DFT results

α′-Ag₃In, Sn_{In}, 1 in 8 / PBEsol (remark: doubtful) / density of states within about 0.4 eV of the Fermi level: 0.315 states/eV per atom
ordered Ga₀.₂₅Al₀.₇₅ [Cmmm, orthorhombic] / PBE / density of states within about 0.4 eV of the Fermi level: 0.392 states/eV per atom
HfNbS4 [P-3m1] / PBE+D3(BJ) / density of states within about 0.4 eV of the Fermi level: 0.343 states/eV per atom
NbWSe3Te [P3m1] / LDA (remark: doubtful) / density of states within about 0.4 eV of the Fermi level: 0.476 states/eV per atom
C15 Laves phase BaPd2 [Fd-3m], neutral O interstitial, 24-atom cell / r2SCAN / density of states within about 0.4 eV of the Fermi level: 0.303 states/eV per atom
Co₃NiSi₈ [I4/mmm, tetragonal], neutral Niᵢ, 24-atom cell / AM05 / density of states within about 0.4 eV of the Fermi level: 0.235 states/eV per atom
ZrTa4C5 [C2/m], neutral Ta vacancy (site 2 of 2), 30-atom cell / PBE / density of states within about 0.4 eV of the Fermi level: 0.282 states/eV per atom
HfTaC2 [R-3m], W substituting for Ta, 25% W / MS2 / density of states within about 0.4 eV of the Fermi level: 0.282 states/eV per atom
Ti₄CN₃ [R3̄m, rhombohedral] / LDA / density of states within about 0.4 eV of the Fermi level: 0.360 states/eV per atom
ThCr2Si2-type LaPd₂As₂ / PBE / density of states within about 0.4 eV of the Fermi level: 0.369 states/eV per atom
RbHg₄As₃ [P4/mmm, tetragonal], Se_{As} (1-fold site), 16.7% Se / PBE / density of states within about 0.4 eV of the Fermi level: 0.348 states/eV per atom
Ca₂CuAl₇ [P4mm, tetragonal], neutral V_{Ca} (next to 16 Al), 40-atom cell / vdW-DF-cx / density of states within about 0.4 eV of the Fermi level: 0.306 states/eV per atom
ThAl₄C₄ [I4/m, tetragonal], Ge_{Al}, 1 in 12 / PBEsol / density of states within about 0.4 eV of the Fermi level: 0.076 states/eV per atom
Si₂CGe [Cm, monoclinic], neutral Ge_{Si} (site 4 of 6), 36-atom cell / RPBE / density of states within about 0.4 eV of the Fermi level: 0.185 states/eV per atom
Ti₈C₅ [R3̄m, rhombohedral] / PBEsol / density of states within about 0.4 eV of the Fermi level: 0.502 states/eV per atom
face-centered cubic gold / PBE (remark: doubtful: the k-mesh, or the interpolation on it, may be too coarse) / density of states within about 0.4 eV of the Fermi level: 0.343 states/eV per atom